Simulation summary

With r2SCAN, we obtain for ZrTa₂Ru₂ (space group Cmcm) a reflectance at 450 nm of 57 %, a reflectance at 550 nm of 56 %, a reflectance at 633 nm of 55 % and a reflectance at 650 nm of 54 %.
Calculations on La₃Cu₂Si₄ (space group C2/m) with r2SCAN yield a reflectance at 450 nm of 48 %, a reflectance at 550 nm of 50 %, a reflectance at 633 nm of 51 % and a reflectance at 650 nm of 51 %.